At the r2SCAN+rVV10 level, 5-layer WSe₂ with AbA CaC AbA CaC AbA stacking (stacking order: bottom → top, anions: uppercase) (remark: not checked against measurements) shows a ΔV (electrostatic potential averaged over atomic sites, layer 5 − layer 4, counted from the bottom) of -53.6 mV and an interlayer charge transfer (electrons moving from layer 4 up to layer 5) of 1.51 ×10¹² cm⁻². According to PBEsol + Boltzmann transport with a constant mean free path, K₂Cs (P6₃/mmc) (r2SCAN lattice parameters and atomic positions) (remark: the same calculation in r2SCAN missed its lab check) has an apparent carrier density 1/(e·abs(⟨R_H⟩)) at 295 K of 1.36 ×10²² cm⁻³ and a Hall-effect mobility at 295 K per nm of carrier mean free path of 1.22 cm2/V·s. According to TASK, an O vacancy near the interface of HfO2/SiO2 on Si(001) (0.2 Å into the Si from interface 4, the lower (001) face of Si against SiO2, at a site bonded to 2 Si) (remark: one site in one model; one charge is only metastable; the same calculation in HSE06 missed its lab check) has an E_t − E_v (0/-1), Si of 2.62 eV, an E_t − E_v (0/-2), Si of 1.96 eV and an E_t − E_v (-1/-2), Si of 1.30 eV. According to transition-state theory on rev-vdW-DF2//r2SCAN+rVV10, the reaction O-H* + Mo(NMe2)4 → O-Mo(NMe2)3* + HNMe2 (Mo(NMe2)4 = tetrakis(dimethylamido)molybdenum) on amorphous Al₂O₃ with 7.2 OH/nm² (surface cell area 1.11 nm², p = 10 Pa) (remark: this method missed its lab check on sticking probabilities; a lower path may exist; a lower, reacted state exists; a structure isn't fully relaxed; one patch of a glass that a learned potential made; the slab has a lower form) has an Arrhenius activation energy for reaction from the adsorbed state (250 °C) of 0.08 eV, a log10 of the forward rate constant from the adsorbed state (s⁻¹) at 250 °C of 11.9, a log10 of the rate constant of the reverse reaction in s⁻¹ at 250 °C of 12.5 and a log10 of the fraction of impinging molecules that react at 250 °C of -0.6.